DFT results

crystal, symmetry, system, functional, remark, result
rutile IrO₂(101) surface, -, 7.7 Å slab, hybrid DFT (HSE06), doubtful: it includes the strain energy of another functional's geometry, surface energy 1.96 J m⁻²
dolomite-type SrMgC₂O₆, -, "Ga_C defect, 1/8 substitution", DSH, -, calculated largest E_g near the Fermi energy 6.430 eV; calculated occupied-unoccupied gap 0.000 eV; total magnetic moment per cell 1 μ_B; largest local spin magnetic moment μ_spin 0.328 μ_B
Zr3GeO8, P-43m, -, DFT (PBEsol), -, mean electronic dielectric constant ε_∞ 5.305; n_∞ (orientational average) 2.303; n_e − n_o 0.000
La₄AsTe₃(101̄0) surface, "R3̄m, #166", 6.4 Å slab, DFT (PBEsol), -, "near-Fermi-level density of states (DOS, window half-width ≈ 0.2 eV) 0.861 states/eV per atom"
fluorite-type CoSi2, Fm-3m, "Pd substituting for Si, 1 in 32", hybrid DFT (HSE06), doubtful, substitutional energy 1.59 eV
ZrAu, P4/nmm, "(101) surface, 12.2 Å film", MS-PBEl, -, work function Φ 4.38 eV
AuIn₈(100) surface, "I4/mmm, #139", 9.8 Å slab, DFT (r2SCAN), -, average nearest-neighbor distance ⟨d_NN⟩ 3.013 Å; film thickness measured between the outermost atomic centers 8.088 Å; minimum distance between any two atoms 2.934 Å
Ca₆CuPd₂Au₃, "Cmmm, #65", -, SevenNet-0 (machine-learned potential), -, "VRH shear modulus G 18.19 GPa; polycrystalline Young's modulus (Hill) 48.51 GPa; highest Γ-point phonon frequency of the simulation cell 195.2 cm^-1; E_mix (ref. Ca₂PdAu and Ca₂CuAu, both P4/mmm) -4.688 meV/atom; Poisson's ratio (Hill) 0.334; v_L (polycrystal) 3.331 km/s"
MgV4AlC2, P-6m2, "(11-20) surface, 7.3 Å film", hybrid DFT (HSE06), -, work function Φ 3.54 eV
LaPbO₂Cl, "P2₁/m, #11", "Ba_La defect, 1/6 substitution", rMS-RPBEl, doubtful: it includes the strain energy of another functional's geometry, substitutional energy 3.36 eV
HfZr₂MoN₄, "P3m1, #156", -, DFT (r2SCAN), -, "near-Fermi-level density of states (DOS, window half-width ≈ 0.4 eV) 0.504 states/eV per atom"
VCo₂Si₃, "R3m, #160", "Ir_Co defect (next to 5 Si and 3 V), 1/8 substitution", DFT (PBEsol), -, substitutional energy 0.28 eV
Bi₂Sb₄Se₄Te₅, "P1, #1", -, N12, -, calculated occupied-unoccupied gap 0.160 eV
Ba₄SbAsH₂, "Imma, #74", -, mBEEF, doubtful: it includes the strain energy of another functional's geometry, "E_mix (ref. Ba₂SbH and Ba₂AsH, both P4/nmm) 8.591 meV/atom"
SnPbTi₂O₆, "I4mm, #107", -, PBEsol+U, doubtful: it relaxed to a cell whose proportions differ from the given one's by over 8%, volume 12.8 Å³/atom
Mg₂YAu, "F4̄3m, #216", "Y_Mg⁰ defect (next to 4 Mg and 4 Y), supercell of 32 atoms", DFT (r2SCAN), -, "near-Fermi-level density of states (DOS, window half-width ≈ 0.4 eV) 0.379 states/eV per atom"
Ca2SnO4, Pbam, "Ga substituting for Sn, 1 in 8", MACE-MPA-0 (machine-learned potential), -, substitutional energy 0.80 eV
Pt₃Ga, -, "(101) surface slab, roughly 9 Å in thickness, outermost Pt sites occupied by Ni", hybrid DFT (HSE06), -, "near-Fermi-level density of states (DOS, window half-width ≈ 0.2 eV) 0.290 states/eV per atom; spin polarisation in the vicinity of the Fermi level -12.36 %; largest local spin magnetic moment μ_spin 1.000 μ_B"
In₅S₈, "I4̄m2, #119", "Cd_In defect (4-fold site), 1/10 substitution", hybrid DFT (HSE06), -, "near-Fermi-level density of states (DOS, window half-width ≈ 0.4 eV) 0.746 states/eV per atom"
alpha-PbO2-type SnO₂, -, "Lu_Sn defect, 1/8 substitution", r²SCAN+rVV10, -, total magnetic moment per cell 1 μ_B; largest local spin magnetic moment μ_spin 0.172 μ_B
Ta₆WMo₅(001) surface, "Immm, #71", 20.3 Å slab, DFT (r2SCAN), -, work function Φ 4.66 eV
Ni6In2C, P4/mmm, "Ge substituting for C, 1 in 4", DFT (r2SCAN), -, substitutional energy 0.71 eV
Ta₂WAlC₂, "P3m1, #156", -, hybrid DFT (HSE06), -, "near-Fermi-level density of states (DOS, window half-width ≈ 0.4 eV) 0.329 states/eV per atom"
CaPb2SnS4, P2/m, -, DFT (r2SCAN), -, Debye temperature (elastic) 270.8 K